compound, space group, system, theory, remark, top optical phonon [cm⁻¹]
CuBiZrS4, Imma, at 0.5 GPa, SevenNet-0 (machine-learned potential), without LO-TO splitting, 320
Mo2BGa, P6_3/mmc, -, GGA-PBEsol, without LO-TO splitting, 681
SnTi2AsTe2, P-4m2, -, rVV10, without LO-TO splitting, 237
Cu2SrSiS3Se, P1, -, GGA-PBEsol, without LO-TO splitting, 492
LaTeBr, P4/nmm, on the lattice of LaTeCl, PET-OMAD-S (machine-learned potential), without LO-TO splitting, 176
CaCu4Sn, F-43m, -, MACE-MPA-0 (machine-learned potential), without LO-TO splitting, 232
AsSeCl, C2/m, under an applied pressure of 3 GPa, DFT-LDA, without LO-TO splitting, 296
InMn2Y, R3m, -, MACE-MPA-0 (machine-learned potential), without LO-TO splitting, 221
B2AlP2As, I-4m2, -, GGA-PBEsol, without LO-TO splitting, 694
Ta2HfC2Si, I4mm, on the lattice of Ta2NbC2Si, r2SCAN meta-GGA, without LO-TO splitting, 654
CoPS, Pmn2_1, +1% [100] uniaxial strain, HSE06 hybrid DFT, without LO-TO splitting, 503
Ag3VTe4, P-43m, -, HSE06 hybrid DFT, without LO-TO splitting, 269
Ga2InAlAs3Sb, Amm2, (001) in-plane biaxial strain of +4.5%, PET-MAD-S 1.6 (machine-learned potential), without LO-TO splitting, 303
Al2GaZnAg, I4mm, -, GGA-PBEsol, without LO-TO splitting, 320
BaAu2SnSe4, I222, -, PET-MAD-S 1.6 (machine-learned potential), without LO-TO splitting, 224
W2SO5, P4mm, "+1.5% biaxial strain parallel to (110), zero out-of-plane strain", GGA-PBEsol, doubtful: it relaxed to a cell whose proportions differ from the given one's by over 8%; without LO-TO splitting, 1025